BaNi3Ga2 (P6/mmm)
functional: r2SCAN
ρλ figure of merit for c-axis transport: 8.432 10⁻¹⁶ Ω m²

paramontroseite VO2, (010) biaxial strain, ε = +1.2%
functional: PBEsol+U
magnetic moment: 0.33 Bohr magnetons per atom

TiMo2Pt2Al3 (P4mm, no. 99)
functional: r2SCAN
heat of formation: -0.55 eV atom⁻¹

BeZn2STe2 (P6_3mc, no. 186), (11-20) biaxial strain, ε = +3%
functional: PBEsol
E_strain: 15.49 meV atom⁻¹
⟨σ_∥⟩ (tension positive): 3.502 GPa

MgCaZn3Se5 (Imm2, no. 44)
functional: HSE06
theoretical lowest direct bandgap: 2.627 eV
hole conductivity effective mass (directional harmonic mean): 0.830 m_e

V3S2 (I4/mmm, no. 139)
functional: r2SCAN+D3(BJ)-ATM
DOS within ~0.2 eV of E_F: 0.665 states/eV per atom

Ti4PAsBiSb (P2/m), +3% biaxial strain in the (001) plane
functional: HSE06
volume per atom: 19.4 A^3/atom

Rb2AuBr3Cl (Amm2, no. 38)
functional: MACE-MPA-0 (machine-learned potential)
modulus of rigidity (Hill average): 4.58 GPa
E_Hill: 11.56 GPa
Poisson's ratio ν_H in the Hill approximation: 0.261
longitudinal sound velocity v_l (polycrystalline): 1.912 km/s
transverse sound velocity v_t of the polycrystalline aggregate: 1.087 km/s
Debye temperature from elastic constants: 105.8 K

Li2TaNbO4 (P-3m1, no. 164), periodic 2/2 multilayer
functional: WC
theoretical electronic band gap: 1.51 eV

MoSiGe (P3212), at 3 GPa
functional: HISS
theoretical electronic band gap: 0.63 eV

Mg6TiO8 (Fm-3m, no. 225)
functional: LDA+U
theoretical electronic band gap: 4.10 eV

HfSSe (P-3m1, no. 164)
functional: LDA+SOC
remark: doubtful: it includes the strain energy of another functional's geometry
heat of formation: -1.49 eV atom⁻¹